{"compound": "O diffusion into the Al-terminated θ-CuAl₂(001) surface", "system": "1.4 O nm⁻², initial state: lowest-energy site ≤ 2.15 Å deep, final state: lowest-energy site 2.15–5 Å deep", "method": "BEEF-vdW + harmonic transition-state theory on rescaled rev-vdW-DF2 geometries and vibrations", "remark": "not checked against measurements", "rate constant at 200 °C expressed as log₁₀(k/s⁻¹)": 1.6, "rate constant at 300 °C expressed as log₁₀(k/s⁻¹)": 3.6, "rate constant at 400 °C expressed as log₁₀(k/s⁻¹)": 5.0}
{"compound": "gas-phase reaction cyclo[C(CH3)(SiH3)CHCHCHCH] → cyclo[CH(CH3)CHCHCHCH] + SiH2", "method": "transition-state theory on r2SCAN-D4//ωB97M-V with Lindemann falloff", "remark": "the same calculation in ωB97M-V missed its lab check on main-group rates; the saddle lies below the separated products", "log10(k/s⁻¹) at 300 °C and 100 Pa N₂": -9.5}
{"compound": "gas-phase reaction Si(CH3)3(N(C(CH3)(NCH3))(CH3)) → CH3NC(CH3)NCH2 + SiH(CH3)3", "method": "transition-state theory on r2SCAN-D4//PBE0-D3(BJ) with Lindemann falloff", "remark": "the same calculation in ωB97M-V missed its lab check on main-group rates", "log10(k/s⁻¹) at 300 °C and 100 Pa N₂": -13.9}
{"compound": "inward diffusion of B at the Ru/Si-terminated CsCl-type RuSi(110) surface", "system": "1.4 B atoms/nm², from its most stable site on the surface to that up to 2.15 Å deep", "method": "rev-vdW-DF2 + harmonic transition-state theory", "remark": "not checked against measurements", "rate constant at 200 °C expressed as log₁₀(k/s⁻¹)": 11.2, "rate constant at 300 °C expressed as log₁₀(k/s⁻¹)": 11.5, "rate constant at 400 °C expressed as log₁₀(k/s⁻¹)": 11.8}
{"compound": "inward diffusion of N at the ferromagnetic Co(0001) surface", "system": "N coverage 2.1 × 10¹⁴ cm⁻², on-surface → subsurface (to 2.15 Å depth), lowest-energy site for each", "method": "BEEF-vdW + harmonic transition-state theory on rescaled rev-vdW-DF2 geometries and vibrations", "rate constant at 200 °C expressed as log₁₀(k/s⁻¹)": -3.5, "rate constant at 300 °C expressed as log₁₀(k/s⁻¹)": -0.7, "rate constant at 400 °C expressed as log₁₀(k/s⁻¹)": 1.3}
{"compound": "inward diffusion of N at the Si-terminated TaSi2(10-12) surface", "system": "1.0 N atoms/nm², from its most stable site on the surface to that up to 2.15 Å deep", "method": "rev-vdW-DF2 + harmonic transition-state theory", "remark": "not checked against measurements", "rate constant at 200 °C expressed as log₁₀(k/s⁻¹)": -10.3, "rate constant at 300 °C expressed as log₁₀(k/s⁻¹)": -6.2, "rate constant at 400 °C expressed as log₁₀(k/s⁻¹)": -3.3}
{"compound": "outward migration of atomic carbon at the aluminum-terminated (100) surface of RuAl", "system": "1.4 C nm⁻², initial state: lowest-energy site 2.15–4.3 Å deep, final state: lowest-energy site ≤ 2.15 Å deep", "method": "RPBE + harmonic transition-state theory on rescaled rev-vdW-DF2 geometries and vibrations", "remark": "not checked against measurements", "rate constant at 200 °C expressed as log₁₀(k/s⁻¹)": -8.5, "rate constant at 300 °C expressed as log₁₀(k/s⁻¹)": -4.7, "rate constant at 400 °C expressed as log₁₀(k/s⁻¹)": -2.1}
{"compound": "gas-phase reaction Al(C2H5)2(CH3O) → AlH(C2H5)(CH3O) + C2H4", "method": "transition-state theory on PBE0-D3(BJ) with Lindemann falloff", "remark": "the same calculation in ωB97M-V missed its lab check on main-group rates", "log10(k/s⁻¹) at 300 °C and 100 Pa N₂": -0.7}